FrBrCl (C2/m), under an applied pressure of 1 GPa by HSE06 hybrid DFT → calculated band gap 3.28 eV